Simulation summary

- (10-10) Y3Rh2NiIn3 surface (P-62m), slab thickness = 6.4 Å: PET-OMat-S (machine-learned potential) surface formation energy 1.19 J/m2
- cryolite (sodium aluminum hexafluoride), neutral sodium monovacancy (8-fold site), vs. pure elements, 40 atoms/cell: HSE06 (remark: doubtful: it includes the strain energy of another functional's geometry) E_f 7.89 eV
- TiSn7O16 (C2): r²SCAN formation enthalpy -2.06 eV per atom
- Sr3Ag2Zn2P4 (P-3m1), neutral silver monovacancy, 33-site supercell: HSE06 DOS within ~0.4 eV of E_F 0.080 states/eV per atom
- Cd2Zn3S3Se2 (Imm2), neutral Cd vacancy (next to 4 S), 30-atom cell: PBEsol+D3 (remark: doubtful: the moment doesn't fit the electron count, so bands are partly filled on this k-mesh) cell spin magnetic moment 1.237 μ_B, largest local magnetic moment (spin contribution) 0.200 μ_B
- ScFeSi (P4/nmm), neutral scandium self-interstitial, vs. pure elements, 24 atoms/cell: LDA (remark: doubtful: it includes the strain energy of another functional's geometry) E_f 1.57 eV
- (11-20) CoPbO6At surface (P312), slab thickness = 7.8 Å: r²SCAN CBM depth below vacuum 5.93 eV
- (1 0 0) Pd4Ge surface (Cmmm), slab thickness = 4.0 Å: PBEsol (remark: doubtful) DOS within ~0.2 eV of E_F 0.733 states/eV per atom